Calculated properties

Compound  System  Method  Remark  Result
bare α-Al2O3(0001)  ordered monolayer of the alcohol C18H38O (R-OH → RO* + H*, R = octadecyl, H* on a surface anion), 2.56 molecules per nm², 1 per cell  BEEF-vdW on rev-vdW-DF2 geometries  this kind of calculation missed its lab check; such changes were mostly too negative  change in work function on coating (the step in the vacuum level, with no band bending) 0.39 eV
amorphous SiO2 with 4.1 OH per nm²  reaction O-H* + SiHCl3 → O-SiCl3* + H2 (first ligand exchange), 1.45 nm² cell  HSE06-D3(BJ)//r2SCAN+rVV10 with a CCSD(T) cluster correction  not checked against measurements; one patch of a glass that a learned potential made  adsorption energy before reaction (negative if bound) -0.73 eV; reaction energy (from the separated reactants to the separated products) -1.19 eV; reaction energy (from the separated reactants to the adsorbed products, before desorption) -1.25 eV; desorption energy of the gaseous product 0.05 eV
α-Si₃N₄  Zn on the Si site, on the 6c site with 4 N neighbours at a mean 1.73 Å  r2SCAN with HSE06 band edges + a polaron self-interaction correction  a charge may not be stable; such peaks were too low in GaN  emission peak if radiative (electron capture at charge -1) 3.40 eV
polar orthorhombic (Pca21) HfO₂ with Ni on 9.38% of the cation sites and compensating vacancies on 4.69% of the O sites  stress-free, one quasi-random Hf29Ni3O61 cell, uniform polarization reversal through the tetragonal structure  r2SCAN+rVV10  an electronic state is unsure  mean travel of the anions relative to the cations 0.480 Å; effective charge of an anion over its travel -1.96 e